Computed values

Task: estimate the HSE06@PBE result for a neutral magnesium vacancy (10-fold site) in Mg<sub>6</sub>As<sub>2</sub>BiSb [Fmm2] (30-site supercell).
Answer: calculated widest DOS gap near the Fermi level E<sub>F</sub> 0.625 eV and calculated ε(lowest unoccupied) − ε(highest occupied) 0.625 eV